Relaxed structures from a DFT study of these cases:
- tetrakis(dimethylamido)hafnium adsorbed on a full inhibitor layer of butylphosphonic acid (bound by BuPO3H2 → PC4H10O3* + H*; 2.8 per nm²) on wurtzite CoO(0001) with 5.7 bridging OH per nm² (a model of cobalt's native oxide)
- the reaction O-H* + Hf(NMe2)4 → O-Hf(NMe2)3* + HNMe2 (Hf(NMe2)4 = tetrakis(dimethylamido)hafnium) at a full inhibitor layer of butylphosphonic acid (bound by BuPO3H2 → PC4H10O3* + H*; 2.8 per nm²) on wurtzite CoO(0001) with 5.7 bridging OH per nm² (a model of cobalt's native oxide)
- the reaction [C4H9O3P]H* + Hf(NMe2)4 → [C4H9O3P]Hf(NMe2)3* + HNMe2 (Hf(NMe2)4 = tetrakis(dimethylamido)hafnium) at a full inhibitor layer of butylphosphonic acid (bound by BuPO3H2 → PC4H10O3* + H*; 2.8 per nm²) on wurtzite CoO(0001) with 5.7 bridging OH per nm² (a model of cobalt's native oxide)
- tetrakis(dimethylamido)hafnium adsorbed on a full inhibitor layer of butylphosphonic acid (bound by BuPO3H2 → PC4H10O3* + H*; 2.8 per nm²), less one molecule per cell, on wurtzite CoO(0001) with 5.7 bridging OH per nm² (a model of cobalt's native oxide)
- the reaction O-H* + Hf(NMe2)4 → O-Hf(NMe2)3* + HNMe2 (Hf(NMe2)4 = tetrakis(dimethylamido)hafnium) at a full inhibitor layer of butylphosphonic acid (bound by BuPO3H2 → PC4H10O3* + H*; 2.8 per nm²), less one molecule per cell, on wurtzite CoO(0001) with 5.7 bridging OH per nm² (a model of cobalt's native oxide)
- the reaction [C4H9O3P]* + Hf(NMe2)4 → NMe2* + [C4H9O3P]Hf(NMe2)3* (Hf(NMe2)4 = tetrakis(dimethylamido)hafnium) at a full inhibitor layer of butylphosphonic acid (bound by BuPO3H2 → PC4H10O3* + H*; 2.8 per nm²), less one molecule per cell, on wurtzite CoO(0001) with 5.7 bridging OH per nm² (a model of cobalt's native oxide)

They can include metastable forms and reference structures, such as a clean host or a free molecule. Learned potentials proposed many of the starting structures, and made any amorphous part.

A slab (C12Co48H49O65P3), relaxed in r2SCAN+rVV10 with the first 40 atoms held:
177
Lattice="12.7368 0 0 -6.3684 11.0304 0 0 0 27.5" pbc="T T F"
H 1.754 0.906 6
H 8.122 0.905 6.001
H 0.161 3.662 6
H 6.529 3.664 6.001
H -1.429 6.42 6.001
H 4.937 6.42 6
H -3.023 9.176 6.001
H 3.343 9.177 6.001
O 1.616 0.841 6.953
O 7.983 0.842 6.953
O 4.662 0.851 7.036
O 11.029 0.853 7.035
O 0.023 3.599 6.952
O 3.07 3.609 7.035
O 6.391 3.6 6.953
O 9.437 3.61 7.036
O -1.568 6.356 6.953
O 1.477 6.366 7.035
O 4.799 6.357 6.953
O 7.845 6.368 7.035
O -3.161 9.113 6.953
O -0.115 9.124 7.035
O 3.206 9.114 6.953
O 6.253 9.125 7.036
Co -0.131 1.685 7.573
Co 6.237 1.686 7.574
Co -1.722 4.443 7.574
Co 4.645 4.444 7.574
Co -3.314 7.199 7.574
Co 3.053 7.201 7.574
Co -4.906 9.958 7.574
Co 1.461 9.959 7.574
Co 3.227 1.888 7.74
Co 9.595 1.89 7.74
Co 1.635 4.645 7.739
Co 8.002 4.647 7.74
Co 0.044 7.403 7.741
Co 6.411 7.405 7.739
Co -1.549 10.16 7.74
Co 4.818 10.162 7.739
O 6.355 1.82 9.535
O -0.022 1.871 9.525
O 4.744 4.518 9.526
O -1.619 4.586 9.535
O -3.243 7.328 9.543
O 3.126 7.366 9.522
O -4.798 10.121 9.533
O 1.534 10.131 9.547
O 9.485 1.817 9.671
O 3.133 1.856 9.678
O 1.549 4.608 9.7
O 7.914 4.591 9.685
O -0.022 7.344 9.696
O 6.312 7.33 9.658
O -1.655 10.071 9.676
O 4.717 10.087 9.669
Co 4.687 6.374 10.133
Co 1.523 0.917 10.234
Co 4.751 0.921 10.229
Co 11.13 0.939 10.22
Co -1.658 6.413 10.225
Co 3.089 9.178 10.241
Co 6.351 9.191 10.235
Co 7.892 0.902 10.315
Co 6.319 3.631 10.268
Co -0.06 3.675 10.29
Co 3.152 3.702 10.35
Co 9.535 3.677 10.276
Co 7.909 6.442 10.325
Co -3.264 9.144 10.258
Co -0.028 9.206 10.303
Co 1.59 6.453 10.359
O 4.719 6.208 12.032
O 11.135 0.924 12.148
O 1.57 0.881 12.189
O 4.701 0.918 12.157
O 6.407 3.556 12.227
O 9.491 3.651 12.217
O -1.607 6.385 12.172
O -3.226 9.079 12.223
O 3.099 9.154 12.193
O 6.337 9.156 12.178
O 7.964 0.915 12.291
O -0.033 3.639 12.254
O 3.081 3.728 12.316
O 1.643 6.53 12.325
O 7.82 6.479 12.279
O -0.07 9.249 12.275
Co 4.722 10.088 12.735
Co 3.118 1.862 12.834
Co 4.809 4.486 12.835
Co -0.047 7.385 12.81
Co -4.809 10.058 12.771
Co -0.003 1.812 12.87
Co 6.32 1.754 12.909
Co 9.579 1.842 12.915
Co -1.636 4.559 12.9
Co 7.923 4.611 12.863
Co -3.218 7.257 12.89
Co 3.322 7.333 12.885
Co 6.168 7.322 12.851
Co -1.698 10.12 12.86
Co 1.552 10.108 12.913
Co 1.508 4.672 12.98
O 4.766 7.581 14.187
O 4.678 10.33 14.701
O -0.101 1.286 14.785
O 5.928 1.301 14.786
O 10.11 1.649 14.818
O 3.418 1.806 14.776
O 5.272 4.437 14.761
O -2.071 4.617 14.795
O 8.116 4.883 14.804
O 0.952 4.958 14.807
O -3.077 6.922 14.818
O -0.239 7.241 14.791
H 4.814 8.349 14.772
O -4.785 10.141 14.783
O -2.13 10.452 14.77
O 1.991 9.928 14.857
H 2.975 9.938 14.912
H 0.198 6.336 14.961
H -1.193 7.147 14.996
H -3.821 10.217 14.994
H -5.219 10.997 15.001
H 0.281 4.324 15.094
H 6.13 4.736 15.103
P 11.27 0.736 15.247
P 4.533 0.859 15.265
P 9.471 5.451 15.282
H 4.515 4.512 15.427
H 1.727 10.664 15.485
H 3.116 3.281 15.806
H 2.356 4.611 15.786
H 7.207 1.327 15.961
H 8.738 1.482 15.962
O 3.16 4.186 16.171
O 8.011 1.028 16.432
H -1.829 9.077 16.711
C 11.287 0.523 17.025
C 4.487 0.927 17.061
C 9.497 5.449 17.076
H -1.468 6.688 17.142
H 5.768 10.888 17.223
H 3.433 1.011 17.339
H 4.942 1.888 17.322
H 4.017 10.982 17.271
H 9.166 4.464 17.417
H -1.162 4.979 17.371
H 8.75 6.176 17.41
H -3.984 10.086 17.476
H -0.167 10.714 17.501
H -0.508 2.378 17.622
C -1.854 5.787 17.63
H 10.475 2.381 17.747
C -1.907 9.462 17.73
C -1.205 10.816 17.827
C 11.366 1.765 17.904
H -3.795 8.483 18.151
C -3.371 9.488 18.154
H -1.362 8.764 18.371
H 5.206 0.087 18.88
C -1.837 6.01 19.136
H 0.022 7.128 19.185
H -3.487 9.899 19.161
C 11.469 1.36 19.373
H 0.224 5.401 19.426
H -2.476 6.865 19.383
H -0.33 0.813 19.521
H 10.665 0.651 19.598
H -2.278 5.145 19.639
C -0.425 6.249 19.655
H -0.572 3.275 20.119
C -1.342 2.532 20.336
H 10.424 3.027 20.267
H -0.411 6.402 20.736
H -1.209 2.208 21.37

A slab (C12Co48H49O65P3), relaxed in r2SCAN+rVV10 with the first 40 atoms held:
177
Lattice="12.7368 0 0 -6.3684 11.0304 0 0 0 27.5" pbc="T T F"
H 1.754 0.906 6
H 8.122 0.905 6.001
H 0.161 3.662 6
H 6.529 3.664 6.001
H -1.429 6.42 6.001
H 4.937 6.42 6
H -3.023 9.176 6.001
H 3.343 9.177 6.001
O 1.616 0.841 6.953
O 7.983 0.842 6.953
O 4.662 0.851 7.036
O 11.029 0.853 7.035
O 0.023 3.599 6.952
O 3.07 3.609 7.035
O 6.391 3.6 6.953
O 9.437 3.61 7.036
O -1.568 6.356 6.953
O 1.477 6.366 7.035
O 4.799 6.357 6.953
O 7.845 6.368 7.035
O -3.161 9.113 6.953
O -0.115 9.124 7.035
O 3.206 9.114 6.953
O 6.253 9.125 7.036
Co -0.131 1.685 7.573
Co 6.237 1.686 7.574
Co -1.722 4.443 7.574
Co 4.645 4.444 7.574
Co -3.314 7.199 7.574
Co 3.053 7.201 7.574
Co -4.906 9.958 7.574
Co 1.461 9.959 7.574
Co 3.227 1.888 7.74
Co 9.595 1.89 7.74
Co 1.635 4.645 7.739
Co 8.002 4.647 7.74
Co 0.044 7.403 7.741
Co 6.411 7.405 7.739
Co -1.549 10.16 7.74
Co 4.818 10.162 7.739
O 6.355 1.816 9.532
O -0.02 1.869 9.526
O 4.734 4.522 9.528
O -1.618 4.589 9.533
O -3.237 7.324 9.541
O 3.123 7.366 9.527
O -4.803 10.112 9.534
O 1.545 10.124 9.547
O 9.495 1.819 9.672
O 3.14 1.855 9.677
O 1.552 4.603 9.703
O 7.915 4.59 9.683
O -0.02 7.336 9.698
O 6.308 7.336 9.659
O -1.642 10.068 9.677
O 4.719 10.075 9.668
Co 4.685 6.378 10.139
Co 1.531 0.912 10.223
Co 4.753 0.917 10.234
Co 11.136 0.924 10.216
Co 6.314 3.631 10.249
Co -1.656 6.41 10.236
Co -3.258 9.144 10.245
Co 7.9 0.899 10.299
Co -0.064 3.676 10.289
Co 9.539 3.681 10.274
Co 7.908 6.444 10.312
Co -0.016 9.198 10.302
Co 3.096 9.174 10.261
Co 6.347 9.191 10.259
Co 3.151 3.694 10.361
Co 1.591 6.446 10.366
O 4.715 6.218 12.041
O 11.136 0.887 12.142
O 1.591 0.876 12.174
O 4.7 0.906 12.162
O 6.394 3.56 12.205
O 9.5 3.661 12.216
O -1.612 6.386 12.186
O -3.216 9.083 12.206
O 3.113 9.162 12.217
O 6.334 9.166 12.205
O 7.967 0.915 12.273
O -0.056 3.651 12.253
O 3.078 3.702 12.332
O 1.645 6.515 12.335
O 7.809 6.48 12.263
O -0.042 9.233 12.274
Co 0.004 1.808 12.807
Co 4.803 4.489 12.828
Co 7.915 4.61 12.833
Co -0.045 7.374 12.822
Co -4.794 10.059 12.766
Co -1.677 10.099 12.844
Co 4.728 10.079 12.824
Co 3.127 1.84 12.877
Co 6.323 1.756 12.878
Co 9.588 1.839 12.877
Co -1.647 4.569 12.946
Co -3.231 7.263 12.873
Co 3.314 7.337 12.897
Co 6.17 7.326 12.862
Co 1.562 10.118 12.925
Co 1.504 4.654 12.985
O 4.763 7.607 14.193
O -0.046 1.273 14.705
O 5.941 1.329 14.755
O 3.408 1.686 14.827
O 10.17 1.716 14.758
O 5.247 4.43 14.752
O -2.104 4.687 14.843
O 0.952 4.911 14.82
O 8.078 4.868 14.772
O -3.175 6.958 14.803
O -0.22 7.205 14.805
H 4.811 8.357 14.801
O -4.727 10.108 14.779
O -2.023 10.377 14.775
O 4.677 10.374 14.813
O 1.986 10.002 14.878
H 0.199 6.291 14.971
H -1.163 7.144 15.045
H 2.969 10.003 14.963
H -3.766 10.151 14.996
H -5.131 10.973 15.008
H 0.282 4.271 15.099
H 6.116 4.691 15.101
P 11.318 0.812 15.236
P 4.591 0.794 15.263
P 9.398 5.492 15.278
H 4.498 4.449 15.43
H 1.72 10.756 15.479
H 3.115 3.176 15.807
H 2.352 4.512 15.79
H 7.234 1.445 15.923
H 8.766 1.588 15.918
O 3.154 4.082 16.174
O 8.037 1.151 16.399
C 11.404 0.916 17.022
H -1.623 3.049 16.993
C 4.661 0.773 17.053
H 0.058 2.56 17.088
C 9.307 5.524 17.069
H 5.588 0.257 17.316
H 8.372 6.039 17.307
H -2.139 7.226 17.319
H -2.989 10.098 17.342
H 12.136 0.174 17.353
H 2.538 0.613 17.396
H 10.432 0.626 17.433
H 4.761 1.81 17.391
H 9.202 4.491 17.417
C -0.945 2.332 17.467
H -1.32 5.679 17.472
C 3.454 0.098 17.707
C -2.239 6.215 17.732
C -0.965 2.519 18.981
C 3.537 0.085 19.233
H -0.776 3.575 19.199
H -3.591 8.104 19.219
H 1.072 1.876 19.328
C -2.368 6.311 19.251
H -1.537 9.375 19.335
H 10.768 2.299 19.362
H 8.225 6.626 19.487
H -0.684 10.904 19.543
H -0.121 0.6 19.581
H 3.537 1.115 19.604
H -1.45 6.758 19.647
H -3.742 10.651 19.623
C 0.069 1.668 19.709
H -2.426 5.303 19.676
C -3.57 7.128 19.711
C -1.612 10.376 19.77
H 0.07 1.873 20.78
H -3.54 7.3 20.788
H -1.667 10.264 20.854

A slab (C20Co48H73HfN4O65P3), relaxed in r2SCAN+rVV10 with the first 40 atoms held:
214
Lattice="12.7368 0 0 -6.3684 11.0304 0 0 0 30" pbc="T T F"
H 1.754 0.906 6
H 8.122 0.905 6.001
H 0.161 3.662 6
H 6.529 3.664 6.001
H -1.429 6.42 6.001
H 4.937 6.42 6
H -3.023 9.176 6.001
H 3.343 9.177 6.001
O 1.616 0.841 6.953
O 7.983 0.842 6.953
O 4.662 0.851 7.036
O 11.029 0.853 7.035
O 0.023 3.599 6.952
O 3.07 3.609 7.035
O 6.391 3.6 6.953
O 9.437 3.61 7.036
O -1.568 6.356 6.953
O 1.477 6.366 7.035
O 4.799 6.357 6.953
O 7.845 6.368 7.035
O -3.161 9.113 6.953
O -0.115 9.124 7.035
O 3.206 9.114 6.953
O 6.253 9.125 7.036
Co -0.131 1.685 7.573
Co 6.237 1.686 7.574
Co -1.722 4.443 7.574
Co 4.645 4.444 7.575
Co -3.314 7.199 7.574
Co 3.053 7.201 7.575
Co -4.906 9.958 7.574
Co 1.461 9.959 7.574
Co 3.227 1.888 7.74
Co 9.595 1.89 7.74
Co 1.635 4.645 7.739
Co 8.002 4.647 7.74
Co 0.044 7.403 7.741
Co 6.411 7.405 7.74
Co -1.549 10.16 7.74
Co 4.818 10.162 7.739
O 6.334 1.805 9.531
O -0.026 1.894 9.537
O 4.755 4.531 9.52
O -1.586 4.599 9.541
O -3.249 7.325 9.543
O 3.132 7.379 9.512
O -4.819 10.135 9.537
O 1.516 10.122 9.547
O 3.117 1.837 9.675
O 9.482 1.81 9.674
O 1.564 4.594 9.705
O 7.935 4.575 9.682
O -0.046 7.341 9.687
O 6.301 7.34 9.655
O -1.661 10.068 9.677
O 4.723 10.098 9.669
Co 4.683 6.383 10.148
Co 4.732 0.914 10.245
Co 11.137 0.945 10.23
Co 6.324 3.623 10.236
Co -3.283 9.15 10.24
Co 3.091 9.19 10.225
Co 1.504 0.925 10.266
Co 7.879 0.896 10.299
Co -0.046 3.686 10.341
Co 3.176 3.681 10.333
Co 9.571 3.676 10.256
Co -1.669 6.419 10.257
Co 7.895 6.437 10.3
Co 1.584 6.459 10.307
Co -0.042 9.192 10.311
Co 6.344 9.193 10.26
O 4.667 6.214 12.042
O 1.533 0.906 12.229
O 4.668 0.901 12.175
O 11.155 0.928 12.161
O 6.432 3.528 12.184
O 9.605 3.661 12.2
O -1.655 6.435 12.21
O 7.745 6.419 12.244
O -3.267 9.093 12.203
O 6.32 9.14 12.201
O 3.099 9.189 12.172
O 7.936 0.912 12.277
O 0.012 3.699 12.333
O 3.165 3.664 12.293
O 1.612 6.561 12.254
O -0.097 9.213 12.288
Co 4.85 4.48 12.82
Co 7.981 4.553 12.779
Co -3.322 7.266 12.846
Co -4.839 10.072 12.778
Co -1.724 10.094 12.849
Co 4.721 10.094 12.771
Co 6.29 1.745 12.893
Co 3.101 1.838 12.912
Co 9.566 1.839 12.858
Co -0.023 1.856 12.936
Co 1.625 4.704 12.915
Co 6.131 7.293 12.889
Co -0.057 7.369 12.874
Co 3.274 7.366 12.869
Co 1.53 10.1 12.875
Co -1.597 4.623 12.971
O 4.707 7.675 14.164
O 5.54 4.808 14.646
O 8.236 4.583 14.738
O -3.551 6.96 14.746
H 4.767 8.453 14.735
O 4.588 10.371 14.746
O 5.815 1.441 14.784
O 10.011 1.695 14.776
O 1.777 5.081 14.792
O -0.019 6.864 14.807
O 1.915 9.84 14.821
O -4.828 10.14 14.797
O -2.093 10.428 14.758
O -0.201 1.318 14.853
O 3.295 1.725 14.89
H 6.478 4.629 14.869
O -1.992 4.979 14.882
H 0.787 6.245 14.93
H 2.897 9.884 14.895
H -0.793 6.287 15.004
H -3.873 10.18 15.028
H -5.239 10.997 15.042
H 2.684 5.061 15.135
P 4.49 0.832 15.288
P 11.15 0.788 15.273
P 9.344 5.524 15.263
H 4.927 4.532 15.435
H 1.626 10.577 15.446
H 7.078 1.253 15.869
H 8.605 1.384 15.862
H 3.577 3.29 15.935
H 3.205 7.787 16.115
O 7.882 0.91 16.321
O 3.923 4.084 16.378
H 1.508 4.369 16.453
H 5.681 7.735 16.743
H 0.633 2.291 16.885
C 4.586 0.722 17.076
C 11.004 0.668 17.067
C 9.206 5.594 17.051
H 9.75 2.407 17.23
H 6.166 3.508 17.243
H 2.067 6.993 17.19
C 3.007 7.564 17.171
H 3.891 10.912 17.238
H 2.55 0.015 17.331
H 5.597 0.381 17.314
H -0.632 4.604 17.289
H 8.137 5.654 17.273
H -1.768 6.83 17.255
H 11.954 0.28 17.45
H 2.313 2.261 17.406
H -3.28 7.697 17.361
H -2.596 9.789 17.371
H 4.499 1.735 17.483
N 1.444 4.178 17.464
H 9.561 4.64 17.453
C 1.341 2.713 17.601
C -2.78 6.774 17.668
H 2.802 8.513 17.693
C -2.813 10.81 17.699
C 10.565 1.944 17.788
H -1.353 2.666 17.794
N 4.085 6.819 17.787
C 5.344 7.522 17.77
C 0.223 4.855 17.925
H 0.367 5.936 17.894
C 6.323 3.443 18.32
Hf 3.557 4.937 18.259
H 6.111 6.924 18.262
H 5.275 8.485 18.303
H 6.497 2.386 18.572
H 1.033 2.459 18.616
H 7.26 3.968 18.563
H 0.009 4.574 18.956
N 5.207 4.006 19.061
H 9.251 0.989 19.187
C 10.096 1.686 19.218
C -2.708 6.703 19.192
C -2.811 10.874 19.226
H 3.23 0.841 19.545
H -2.206 5.772 19.486
H -1.055 9.621 19.473
H 5.647 0.315 19.617
H 9.702 2.623 19.628
H 8.026 5.944 19.598
H -2.074 7.518 19.554
H 8.146 7.703 19.582
H -3.558 10.168 19.605
H 11.573 0.19 19.793
C -1.453 10.568 19.847
C 8.668 6.786 19.87
N 2.535 5.187 20.046
C 11.185 1.15 20.139
H 2.472 7.281 20.064
H -0.71 1.847 20.198
H 2.436 3.116 20.399
C 5.473 3.866 20.483
C 2.092 6.431 20.633
H 0.99 6.505 20.666
H 5.534 2.806 20.78
C 2.063 4.06 20.813
H 6.438 4.324 20.75
H 0.961 3.997 20.858
H -1.524 10.497 20.933
H 8.764 6.783 20.957
H 4.696 4.349 21.073
H 10.81 1.002 21.153
H 2.444 6.539 21.672
H 2.411 4.104 21.859

A slab (C18Co48H66HfN3O65P3), relaxed in r2SCAN+rVV10 with the first 40 atoms held:
204
Lattice="12.7368 0 0 -6.3684 11.0304 0 0 0 30" pbc="T T F"
H 1.754 0.906 6
H 8.122 0.905 6.001
H 0.161 3.662 6
H 6.529 3.664 6.001
H -1.429 6.42 6.001
H 4.937 6.42 6
H -3.023 9.176 6.001
H 3.343 9.177 6.001
O 1.616 0.841 6.953
O 7.983 0.842 6.953
O 4.662 0.851 7.036
O 11.029 0.853 7.035
O 0.023 3.599 6.952
O 3.07 3.609 7.035
O 6.391 3.6 6.953
O 9.437 3.61 7.036
O -1.568 6.356 6.953
O 1.477 6.366 7.035
O 4.799 6.357 6.953
O 7.845 6.368 7.035
O -3.161 9.113 6.953
O -0.115 9.124 7.035
O 3.206 9.114 6.953
O 6.253 9.125 7.036
Co -0.131 1.685 7.573
Co 6.237 1.686 7.574
Co -1.722 4.443 7.574
Co 4.645 4.444 7.575
Co -3.314 7.199 7.574
Co 3.053 7.201 7.575
Co -4.906 9.958 7.574
Co 1.461 9.959 7.574
Co 3.227 1.888 7.74
Co 9.595 1.89 7.74
Co 1.635 4.645 7.739
Co 8.002 4.647 7.74
Co 0.044 7.403 7.741
Co 6.411 7.405 7.74
Co -1.549 10.16 7.74
Co 4.818 10.162 7.739
O 6.354 1.806 9.535
O -0.032 1.886 9.541
O 4.759 4.545 9.527
O -1.592 4.589 9.544
O -3.27 7.339 9.54
O 3.141 7.382 9.505
O -4.82 10.127 9.535
O 1.545 10.099 9.562
O 3.13 1.835 9.674
O 9.49 1.806 9.675
O 1.555 4.582 9.687
O 7.939 4.575 9.683
O 6.28 7.328 9.659
O -0.096 7.365 9.668
O -1.662 10.079 9.679
O 4.685 10.075 9.674
Co 1.511 0.92 10.242
Co 4.748 0.92 10.248
Co 11.135 0.918 10.229
Co 6.327 3.628 10.238
Co -1.694 6.417 10.238
Co 4.656 6.388 10.203
Co 1.561 6.477 10.224
Co 6.325 9.191 10.233
Co 7.896 0.878 10.298
Co -0.046 3.682 10.335
Co 3.173 3.686 10.308
Co 9.565 3.668 10.265
Co 7.882 6.438 10.292
Co 3.088 9.143 10.329
Co -3.279 9.157 10.251
Co -0.041 9.208 10.314
O 4.621 6.26 12.099
O 1.54 6.604 12.118
O 1.568 0.906 12.202
O 4.702 0.935 12.181
O 11.166 0.892 12.162
O 6.436 3.556 12.194
O 9.587 3.648 12.213
O -1.691 6.419 12.188
O 7.762 6.431 12.241
O -3.237 9.116 12.218
O 6.33 9.166 12.176
O 7.966 0.891 12.283
O 0.051 3.725 12.338
O 3.142 3.68 12.274
O 3.107 9.056 12.282
O -0.088 9.253 12.293
Co 4.833 4.497 12.783
Co 7.985 4.577 12.803
Co 1.644 4.789 12.843
Co -0.081 7.379 12.777
Co 4.703 10.05 12.786
Co -4.828 10.076 12.77
Co 6.338 1.762 12.889
Co 9.589 1.821 12.866
Co 0.004 1.857 12.869
Co 3.117 1.853 12.885
Co -1.595 4.61 12.935
Co -3.315 7.289 12.857
Co 6.146 7.322 12.852
Co -1.705 10.135 12.869
Co 1.57 10.073 12.895
Co 3.234 7.247 13.235
O 4.885 7.701 14.263
O 2.297 5.812 14.402
O 5.48 4.694 14.671
O -0.042 6.907 14.747
O -0.094 1.315 14.783
O 5.889 1.497 14.802
O 10.125 1.752 14.773
O 8.22 4.643 14.777
O -1.978 4.95 14.846
H 0.851 6.464 14.844
O -3.481 6.98 14.769
H 4.994 8.498 14.799
O -4.781 10.181 14.787
O 4.634 10.403 14.764
O -2.085 10.542 14.777
O 3.368 1.867 14.869
H 6.415 4.566 14.933
O 1.972 9.947 14.874
H 2.957 9.993 14.934
H 1.153 0.008 14.999
H -0.732 6.235 14.955
H -3.822 10.26 15.002
H 2.771 5.35 15.118
P 11.258 0.823 15.244
P 4.536 0.945 15.288
P 9.387 5.535 15.265
H 4.85 4.489 15.405
H 1.69 10.697 15.469
H 7.187 1.416 15.909
H 8.718 1.556 15.908
H 3.289 3.332 15.928
H 3.457 7.97 16.22
O 7.989 1.11 16.385
O 3.503 4.186 16.358
H 5.934 7.954 16.844
C 11.22 0.775 17.033
C 4.588 0.867 17.08
H 10.754 2.874 17.113
C 9.329 5.593 17.059
H 2.34 7.073 17.244
H -2.251 7.398 17.211
H 5.488 0.299 17.336
H 10.263 0.32 17.312
H 8.362 6.041 17.307
C 3.263 7.673 17.256
H -3.132 10.235 17.305
H 12.008 0.089 17.357
H 2.452 0.777 17.365
H 6.482 4.39 17.404
H 9.319 4.567 17.44
H -1.311 5.929 17.412
H 4.728 1.884 17.467
H -0.337 2.492 17.568
C 3.341 0.225 17.692
C 11.362 2.156 17.672
C -2.265 6.402 17.67
N 4.371 6.92 17.826
H 3.04 8.576 17.844
C 5.605 7.666 17.853
H 6.806 2.827 18.163
Hf 3.812 5.02 18.154
H 6.395 7.068 18.31
C 6.529 3.871 18.372
H 5.502 8.589 18.446
H 7.355 4.327 18.937
H 1.997 2.976 18.973
C 10.946 2.163 19.141
N 5.271 3.984 19.088
H -3.857 8.12 19.086
C 3.382 0.18 19.219
H 9.881 1.912 19.205
H 0.478 3.836 19.248
C -2.366 6.544 19.188
H -1.764 9.424 19.327
N 2.217 5.03 19.386
H -1.692 3.181 19.534
H -1.508 7.126 19.535
H 3.411 1.202 19.614
C 1.526 3.771 19.567
H 8.223 6.553 19.554
H -3.922 10.768 19.579
H -0.854 10.914 19.558
H 11.573 0.162 19.722
H -2.272 5.557 19.657
H 0.536 6.256 19.749
C -3.651 7.213 19.661
C -1.805 10.421 19.77
H 0.089 1.387 19.902
H 2.114 7.049 19.934
C 11.753 1.201 20.005
C 1.571 6.115 20.091
H 5.564 2.261 20.274
C 5.318 3.328 20.375
H 1.535 3.441 20.617
H -3.585 7.494 20.714
H 4.354 3.411 20.881
H -1.878 10.304 20.853
H 6.082 3.775 21.027
H 11.497 1.302 21.061
H 1.535 5.923 21.173
